Formula, System, Functional, Remark, ECN(O), Average bond distance of O to its bonded neighbors [angstrom]
"monoclinic Hf0.5Zr0.5O2 (P21/c) containing Mo substituents at 12.5% of cation sites, with charge neutrality kept by cation vacancies at 6.25% of cation sites", "cell and ions relaxed to zero stress, single Zr14Hf12Mo4O64 SQS cell", r²SCAN+rVV10, -, 2.9, 2.071
"Hf0.5Zr0.5O2 with the monoclinic P21/c structure, Al acceptors on 12.5% of the cation sublattice, O-site vacancies (3.12%) providing charge compensation", "epitaxial constraint: polar phase (001), biaxial strain +2%, orientation of lowest energy for this phase, 1 SQS, Hf14Zr14Al4O62", r²SCAN+rVV10, -, 3.2, 2.087
wurtzite ZnO with Na on 16.7% of the cation sites and Ga on 16.7% of the cation sites, "stress-free, one quasi-random Zn32Na8Ga8O48 cell", r²SCAN+rVV10, -, 3.6, 1.952
polar Pca2₁ Hf0.5Zr0.5O2 containing Ca on 3.12% of cation sites together with compensating O-site vacancies on 1.56% of O sites, "epitaxial constraint: polar phase (001), biaxial strain -3%, orientation of lowest energy for this phase, 1 SQS, Zr16Hf15CaO63", r²SCAN+rVV10, -, 3.4, 2.127
Hf0.5Zr0.5O2 with the monoclinic P21/c structure and 6.25% cationic substitution by Si, "epitaxial constraint: polar phase (001), biaxial strain 0%, orientation of lowest energy for this phase, 1 SQS, Hf15Zr15Si2O64", r²SCAN+rVV10, the monoclinic phase is strongly distorted, 3.1, 2.071
antipolar Pbca-HfO2 with 6.25% of the host cations replaced by lanthanum and 6.25% by niobium, "cell and ions relaxed to zero stress, single Hf28La2Nb2O64 SQS cell", r²SCAN+rVV10, -, 3.3, 2.133
charge-compensated Sr-doped tetragonal Hf0.5Zr0.5O2 (P42/nmc) with Sr on 9.38% of cation sites and vacancies on 4.69% of O sites, "cell and ions relaxed to zero stress, single Zr15Hf14Sr3O61 SQS cell", r²SCAN+rVV10, "the tetragonal cell is distorted, and is tetragonal only on average; nearer to cubic than to tetragonal", 3.4, 2.157
polar orthorhombic (Pca21) Hf0.5Zr0.5O2 with Zn on 3.12% of the cation sites and compensating vacancies on 1.56% of the O sites, "(001) film at 0% biaxial strain, one quasi-random Zr16Hf15ZnO63 cell", r²SCAN+rVV10, -, 3.4, 2.133
"Mg/O co-doped AlN (8.33% Mg on metal sites, 8.33% O on anion sites) constrained to the flat-layered hexagonal geometry", "cell and ions relaxed to zero stress, single Al44Mg4N44O4 SQS cell", r²SCAN+rVV10, -, 4.3, 1.972
cation-deficient wurtzite Zn0.67Mg0.33O with 6.25% of cation sites vacant to compensate Al on 12.5% of cation sites, "cell and ions relaxed to zero stress, single Zn23Mg16Al6O48 SQS cell", r²SCAN+rVV10, -, 3.6, 1.925
tetragonal HfO2 (P42/nmc) whose cation sites are 3.12% Y and 3.12% Sc and whose O sites are 1.56% vacant for charge compensation, "cell and ions relaxed to zero stress, single Hf30YScO63 SQS cell", r²SCAN+rVV10, "the tetragonal cell is distorted, and is tetragonal only on average", 3.4, 2.138
charge-compensated Mg-doped tetragonal Hf0.5Zr0.5O2 (P42/nmc) with Mg on 3.12% of cation sites and vacancies on 1.56% of O sites, "epitaxial constraint: polar phase (111), biaxial strain -3%, orientation of lowest energy for this phase, 1 SQS, Zr16Hf15MgO63", r²SCAN+rVV10, "the tetragonal cell is distorted, and is tetragonal only on average", 3.3, 2.126
ZrO2 with the monoclinic P21/c structure and dual cation substitution by La (6.25%) and Mo (3.12%), "cell and ions relaxed to zero stress, single Zr29La2MoO64 SQS cell", r²SCAN+rVV10, -, 3.3, 2.140
"Hf0.5Zr0.5O2 with the monoclinic P21/c structure, Al acceptors on 6.25% of the cation sublattice, O-site vacancies (1.56%) providing charge compensation", "epitaxial constraint: polar phase (111), biaxial strain -1%, orientation of lowest energy for this phase, 1 SQS, Hf15Zr15Al2O63", r²SCAN+rVV10, the monoclinic phase is strongly distorted, 3.1, 2.098
polar orthorhombic (Pca21) Hf0.5Zr0.5O2 with Sr on 6.25% of the cation sites and compensating vacancies on 3.12% of the O sites, "stress-free, one quasi-random Hf15Zr15Sr2O62 cell", r²SCAN+rVV10, -, 3.3, 2.134
antipolar Pbca-Hf0.5Zr0.5O2 with 6.25% of the host cations replaced by cerium, "cell and ions relaxed to zero stress, single Hf15Zr15Ce2O64 SQS cell", r²SCAN+rVV10, -, 3.4, 2.148